DFT results

amorphous In-Ga-Zn-O (In:Ga:Zn = 3:1:1), O atom (bonded to 1 In, 1 Ga and 1 Zn; 2.83 Å from the defect) at interstitial H (charge -1; as a hydroxyl; nearest metals Zn at 2.3 Å, Zn at 2.4 Å, Ga at 2.5 Å, Ga at 2.6 Å and In at 2.6 Å) by HSE06 on r2SCAN geometries (remark: such values missed their lab check; a learned potential made the glass; it may ionize in a larger cell; metals trap two of the electrons, and in HSE06 such forms are almost never as stable as charge +1) -> ¹⁷O quadrupole coupling C_Q (eQV_zz/h) 4.78 MHz
moly disilicide (space group I4/mmm), vacancy-mediated migration of Ti, occupying the Mo lattice site, associated with a missing Mo atom by PBEsol on r2SCAN geometries (remark: not checked against measurements; may not be converged with the cell's size; a structure wasn't relaxed in its final electronic state) -> solute–vacancy binding enthalpy at 0 K (positive when the pair is bound) 0.06 eV
In-Zn-O in the amorphous phase (In:Zn at. ratio 5:1), metal atom (of those within 4 Å) whose 1s level changes most at interstitial H (charge +1) by LAK ΔSCF on r2SCAN geometries (remark: not checked against measurements; a learned potential made the glass) -> site-to-site variation (1σ) in the In 3d core-level shift across the 5 sites where the atom in question is In 0.09 eV
reaction Zn(GeH$_{3}$)Cl⁺(g) → Zn(GeH$_{3}$)⁺(g) + Cl(g) by ωB97M-V//ωB97X-D3(BJ) (remark: not checked against measurements) -> dissociation energy at 0 K 1.62 eV